Computed values

silicon-I, complex of substitutional Se and substitutional Se, most favourable atomic arrangement for each defect charge | HSE06 (remark: a charge isn't stable at this strain) | formation energy shift for q = 0 under +2% in-plane biaxial strain on (001), energetically preferred orientation -261 meV
cubic gallium arsenide, complex of As-site S and a Ga vacancy defect, charge 0, spin 1, about Cs symmetry, nucleus: As with 4 Ga at 2.45 to 2.48 Å, 4.11 Å from the atom with the most spin, mean of 2 alike | HSE06 (remark: the ground state is unsure) | ⁷⁵As nuclear quadrupole coupling constant 16.3 MHz | asymmetry parameter η 0.42 | local spin population from Voronoi analysis 0.042 electrons | l = 0 projected spin population in the atom's PAW sphere 0.002 electrons | p-orbital spin population in the atom's PAW sphere 0.023 electrons
initially clean Ge(100)-p(2×2) with buckled dimers after adsorption of 4.7 I atoms per nm², reaction I(g) → I(surface), surface unit cell of 1.28 nm² | rev-vdW-DF2//r2SCAN+rVV10 (remark: r2SCAN+rVV10 missed its lab check on metals) | mean reaction energy between zero coverage and this coverage -2.54 eV
amorphous SiO2 surface with 4.1 OH groups per nm², band of the twist of CH2 bonded to C and Si (mixed with the rock of CH3 bonded to C; the higher in wavenumber of 2 such; one mode per cell) at the reacting site after the step O-H* + O-Si(nPr)Cl2* → (O)2Si(nPr)Cl* + HCl (earlier: Si(nPr)Cl3 binds at O-H and loses Cl as HCl), 1.5 nm² supercell | PBEsol (remark: not checked against measurements; one small patch, and a learned potential made the glass; the product may have lower forms) | IR band intensity per simulation cell (electric field along the surface normal) 0.0 km/mol